DFT results

Crystal & Symmetry & Theory & Remark & Enthalpy of formation [eV atom⁻¹] & expt. \\
\hline
barium aluminum oxide BaAl4O7 & Pmn21 & rSCAN & doubtful: it includes the strain energy of another functional's geometry & -3.37 & - \\
MgMn2O8 & P-3m1 & r²SCAN+rVV10 & - & -1.51 & - \\
sodium tantalum nitride NaTaN2 & I-42d & WC & doubtful: it includes the strain energy of another functional's geometry & -0.98 & - \\
sellaite (MgF2) & - & AM05 & - & -3.54 & formation enthalpy -1123.4 kJ/mol, or -3.8811 eV/atom (298 K) \\